DFT results

Task: estimate the r2SCAN ΔSCF on r2SCAN+rVV10 geometries result for a C atom (bonded to 2 H, C and S) of intact adsorbed EtSH on clean Cu2O(111) (coverage 0.81 per nm²) (remark: its lab check passed, but had no case like this; another termination may be more stable; the surface is metastable, as it has a lower form; less sure, as electrons probably drifted into a level that the hole pulls down).
Answer: C 1s core ionization energy (relative to the vacuum level of the surface with no adsorbate, calibrated using one experimental peak) 290.87 eV

Q: What does PBEsol ΔSCF on r2SCAN+rVV10 geometries give for a C atom (in C2H5; bonded to 3 H and C) of reacted ZnEt2 (split into C2H5Zn (on N) and C2H5 (on Si)) on pristine (10-10) facet of β-phase Si3N4 (coverage 0.76 per nm²) (remark: its lab check passed, but had no case like this; other products may be lower)?
A: The C 1s core ionization energy (relative to the vacuum level of the surface with no adsorbate, calibrated using one experimental peak) is 290.43 eV.

Task: estimate the PBEsol ΔSCF on r2SCAN+rVV10 geometries result for a C atom (in C4H11HfO2; bonded to 2 H, O and C; one of 2 alike) of the adsorbed product of the step O-Hf(OEt)3* → O-HfH(OEt)2* + MeCH=O (earlier: Hf(OEt)4 monomer binds at O-H and loses OEt as EtOH) on α-cristobalite SiO2(101) with 4.9 single silanols per nm² (coverage 0.61 per nm²) (remark: its lab check passed, but had no case like this; the product may have lower forms).
Answer: C 1s core ionization energy (relative to the vacuum level of the surface with no adsorbate, calibrated using one experimental peak) 291.90 eV

Task: estimate the PBEsol ΔSCF on r2SCAN+rVV10 geometries result for a surface C atom (bonded to 3 C, and to O of the adsorbate; 0.1 Å above the adsorbate-free surface's top heavy atom) beside reacted EtOH (split into C2H5O (on C) and H (on C)) on bare diamond(100), with symmetric dimers (2×1) (coverage 0.99 per nm²) (remark: other products may be lower).
Answer: C 1s core ionization energy (relative to the vacuum level of the surface with no adsorbate, calibrated using one experimental peak) 292.01 eV and binding energy offset of the carbon 1s photoemission peak from the substrate's own peak 0.95 eV